DFT results

Crystal	Space group	Case	Method	Remark	Result
In2AlSbAs2	#156	(11-20) slab, 6.6 Å film	DFT (PBE)	-	ionization energy 5.01 eV
CdI2-type MgI2	-	2D form, 2 layers	MACE-MPA-0+D3(BJ) (machine-learned potential)	-	cleavage energy 0.22 J m-2
Cu3Ni5	#139	Mn_Cu (next to 4 Cu and 8 Ni), 16.7% Mn	DFT (PBE)	-	unit-cell edge length a 5.056 Å; lattice constant c 7.090 Å; ⟨d_NN⟩ (dopant site, 12-fold coordination) 2.519 Å; relative change in volume per atom 0.804 %
B12AsP	R3m	-	PBEsol+D3(BJ)	-	ΔH_f -0.22 eV/atom
Pt2Mo-type VNi2	Immm	Pt substituting for Ni, 25% Pt	DFT-LDA	-	unit-cell edge length a 2.525 Å; b 3.581 Å; lattice constant c 7.653 Å; ⟨d_NN⟩ (dopant site, 12-fold coordination) 2.543 Å; relative change in volume per atom 8.338 %
Y2Sc3N5	-	thin (100)-oriented layer, about 10 Å thick ({211} on the underlying cubic axes)	DFT (PBEsol)	-	unit-cell edge length a 3.268 Å; b 8.022 Å; ⟨d_NN⟩ 2.137 Å; vertical height h between the lowest and highest atoms 8.214 Å
Ru	Fm-3m	Au substituting for Ru, 1 in 27	MACE-MPA-0 (machine-learned potential)	-	substitutional energy 0.98 eV
BaSr2Ti3O9	#164	-	rigid-ion Morse (force field)	-	elastic constant C44 80.08 GPa; isotropic Poisson ratio (VRH) 0.266; longitudinal sound velocity v_l (polycrystalline) 7.332 km/s; S-wave velocity of the polycrystalline material 4.142 km/s; Debye temperature from elastic constants 593.7 K
C15 YIr2	#227	neutral V_Y, 24-atom cell, Y-rich	MACE-MPA-0 (machine-learned potential)	-	defect formation enthalpy ΔH_f 3.67 eV
H4MnO2BrCl	#8	-	TPSS	doubtful: it includes the strain energy of another functional's geometry	ΔH_mix relative to H4MnO2Cl2 (C2/m) and H4MnO2Br2 (C2/m) 2.932 meV atom⁻¹
Ta2NbWO8	P-1	-	r2SCAN meta-GGA	-	average bond length from Ta to its 6 closest atoms 2.041 Å
HfO2	-	(100) film, about 9 Å thick, with Ti for the outermost Hf	DFT-LDA	-	electron affinity χ 4.85 eV